Computed values

At the SevenNet-l3i5 (machine-learned potential) level, ZnGaNO in Pmc21, orthorhombic shows a volume of 12.1 Å³/atom. At the HSE06 hybrid DFT level, RhSbO4(010) in P21/c, monoclinic (thickness t = 9.2 Å) shows a mean distance to the nearest neighbour of 1.955 Å, a distance between the film's outermost nuclei of 8.855 Å and a shortest distance between two atoms of 1.907 Å. At the r2SCAN meta-GGA level, Sn4SbAs2(101) in I-42m, tetragonal (thickness t = 10.5 Å) shows a density of states within about 0.2 eV of the Fermi level of 0.526 states/eV per atom. At the vdW-DF3-opt1 level, HfZr3O in Pm-3m shows a volume of 18.2 Å³/atom. According to DFT (PBEsol), LaZrTe3(100) in C2/m, monoclinic (thickness t = 12.6 Å) has a calculated band gap of 0.00 eV. According to r2SCAN meta-GGA, V2Se3 in Cm, monoclinic has a bulk modulus of 62 GPa. According to r2SCAN meta-GGA, a Si-for-Sb substitution in Cs2SbSnH in P-1, triclinic (substitution level 1/6) has a net spin moment of the cell of 1 μB and a largest spin moment on one atom of 0.179 μB. According to HSEsol, a (010) slab of GaAl2N3 (t_film ≈ 14 Å, surface ∥ parent {110}_cubic, outermost Al → Sc) has a calculated smallest direct gap of 3.256 eV. According to r2SCAN+rVV10, AuCu2NiSn2(100) in C2/m, monoclinic (thickness t = 13.0 Å) has a surface energy of 1.13 J/m2. At the r2SCAN meta-GGA level, the (001) surface of K2CdSnS4 in I-42m (13.4 Å film) shows an electron affinity of 5.51 eV. At the r2SCAN+rVV10 level, a Cl-for-Br substitution (next to 1 Fe) in Cs3FeBr5 in I4/mcm, tetragonal (substitution level 1/20) shows a substitution energy of -0.33 eV. According to DFT (PBEsol), a Ga-for-Si substitution in Fe6AlSi in P4/mmm, tetragonal (substitution level 1/4) has a density of states within about 0.4 eV of the Fermi level of 0.724 states/eV per atom, a spin polarisation near the Fermi level of -31.93 %, a net spin moment of the cell of 53.09 μB and a largest spin moment on one atom of 2.324 μB.